formula; space group; case; method; remark; E_f [eV]
1T-platinum(IV) selenide; P3̄m1; neutral Se-on-Pt antisite defect, supercell of 27 atoms, under platinum-rich conditions; PBEsol; doubtful: it includes the strain energy of another functional's geometry; 2.02
VCuAl; I4mm; neutral V vacancy, 27-atom cell, from the pure elements; LDA; doubtful: it includes the strain energy of another functional's geometry; 1.99
Ba₉SrCa₂; P4/mmm; neutral C at an interstitial site, 24-atom cell, chemical potentials of the pure elements; PBEsol; -; 1.86
BaRhIrSn2; P4/nmm; neutral Ir-on-Rh antisite, 30-atom cell, from the pure elements; PET-OMat-S (machine-learned potential); -; 0.47
Au₃TaSe₄; P4̄3m; neutral Au vacancy, 32-atom cell, chemical potentials of the pure elements; PBEsol; -; 0.27
YNb₂Al₄; I4/mmm; neutral Al-on-Nb antisite defect, 28-atom cell, chemical potentials of the pure elements; optB88-vdW; doubtful: it includes the strain energy of another functional's geometry; 0.36
CoPt₂Ni₂; I4mm; neutral Pt-on-Co antisite defect, 25-atom cell, chemical potentials of the pure elements; MACE-MPA-0 (machine-learned potential); -; -0.08
BaAg₂AlSe₄; I222; neutral Al vacancy, 32-atom cell, chemical potentials of the pure elements; SCAN+rVV10; doubtful: it includes the strain energy of another functional's geometry; 4.70
Ca2Zn3Ga4Al; P-4m2; neutral Zn interstitial, 30-atom cell, from the pure elements; r²SCAN; doubtful; 1.74
CsBC₄N₄; C2/c; neutral C vacancy, 40-atom cell, chemical potentials of the pure elements; PBEsol; -; 2.70
HfTa₄VC₄; P2/m; neutral C self-interstitial, 30-atom cell, chemical potentials of the pure elements; r2SCAN-L; doubtful: it includes the strain energy of another functional's geometry; 0.31
LiMnSb; P4/nmm; neutral H at an interstitial site, 24-atom cell, chemical potentials of the pure elements; AM05; doubtful: it includes the strain energy of another functional's geometry; 0.29